Computed values

DFT-r2SCAN gives NbTi<sub>2</sub>Ru<sub>3</sub> (P4/mmm) (on the lattice of ZrTi2Ru3) a frequency of the lowest Γ-point optical mode (negative values denote imaginary frequencies) of 100.3 cm⁻¹. AM05 predicts that CdHg3STe3 (Amm2) has a frequency of the lowest Γ-point optical mode (negative values denote imaginary frequencies) of 13.82 cm⁻¹. DFT-r2SCAN predicts that Ca<sub>4</sub>O<sub>3</sub> (P-43m) has a frequency of the lowest Γ-point optical mode (negative values denote imaginary frequencies) of 168.2 cm⁻¹, a lattice thermal conductivity at 300 K, averaged over x, y and z of 15.90 W/mK and a direction-averaged lattice contribution to the thermal conductivity at 300 K with every element isotopically pure of 16.29 W/mK. PET-OMat-S (machine-learned potential) predicts that CaMgPb (P4/nmm) (at 2 GPa) has a frequency of the lowest Γ-point optical mode (negative values denote imaginary frequencies) of 55.90 cm⁻¹. DFT-r2SCAN gives Ca3PdAs4 (Immm) (on the lattice of Sr3PdAs4) a frequency of the lowest Γ-point optical mode (negative values denote imaginary frequencies) of 30.57 cm⁻¹. PET-OMat-S (machine-learned potential) predicts that Cd<sub>5</sub>SeTe<sub>4</sub> (I-4m2) has a frequency of the lowest Γ-point optical mode (negative values denote imaginary frequencies) of 29.78 cm⁻¹, a lattice thermal conductivity at 300 K, averaged over x, y and z of 4.227 W/mK, a κ<sub>L</sub> perpendicular to c at 300 K of 4.537 W/mK and a direction-averaged lattice contribution to the thermal conductivity at 300 K with every element isotopically pure of 4.272 W/mK. DFT-HSE06 predicts that Rh<sub>3</sub>PtAl<sub>4</sub> (Pmmm) (at 6 GPa) has a frequency of the lowest Γ-point optical mode (negative values denote imaginary frequencies) of 103.2 cm⁻¹. DFT-HSE06 gives TiS<sub>2</sub> (P4<sub>2</sub>/mnm) (at 4 GPa) a frequency of the lowest Γ-point optical mode (negative values denote imaginary frequencies) of 17.75 cm⁻¹. DFT-HSE06 predicts that monoclinic MgCd2SeSTe (Cm, no. 8) (+3% biaxial strain in the (001) plane) has a frequency of the lowest Γ-point optical mode (negative values denote imaginary frequencies) of 52.71 cm⁻¹. DFT-r2SCAN predicts that Al<sub>5</sub>AsSb<sub>4</sub> (R3m) (+2.25% shear strain between [0001] and [11-20]) has a frequency of the lowest Γ-point optical mode (negative values denote imaginary frequencies) of 40.06 cm⁻¹. SevenNet-0+D3(BJ) (machine-learned potential) gives AgZn<sub>2</sub>InO<sub>4</sub> (I-42m) a frequency of the lowest Γ-point optical mode (negative values denote imaginary frequencies) of 52.56 cm⁻¹. DFT-r2SCAN predicts that MoZn<sub>2</sub>Ga (P4/mmm) has a frequency of the lowest Γ-point optical mode (negative values denote imaginary frequencies) of 148.9 cm⁻¹, a 300 K lattice-scattering resistivity in the basal plane of 33.12 μΩ·cm, a 300 K lattice-scattering resistivity along c of 55.67 μΩ·cm, an electron-phonon coupling parameter of 0.835 and an electron mean free path (EMFP) at 300 K of 5.448 nm. vdW-DF-cx predicts that Sn<sub>3</sub>Si<sub>5</sub> (P-43m) has a frequency of the lowest Γ-point optical mode (negative values denote imaginary frequencies) of 61.28 cm⁻¹. HSEsol gives Ir<sub>2</sub>CuAl (Fm-3m) a frequency of the lowest Γ-point optical mode (negative values denote imaginary frequencies) of 142.8 cm⁻¹. DFT-r2SCAN predicts that LiCdPS<sub>4</sub> (I-4) has a frequency of the lowest Γ-point optical mode (negative values denote imaginary frequencies) of 61.06 cm⁻¹, an orientationally averaged electronic relative permittivity ε<sub>r</sub>,∞ of 4.328, a long-wavelength refractive index n<sub>∞</sub> averaged over polarisation directions of 2.080 and a refractive index difference n<sub>e</sub> − n<sub>o</sub> of 0.011. rigid-ion Morse (force field) gives NiCoO2 (R-3m) (+2.4% biaxial strain in the (0001) plane) a frequency of the lowest Γ-point optical mode (negative values denote imaginary frequencies) of -154.7 cm⁻¹.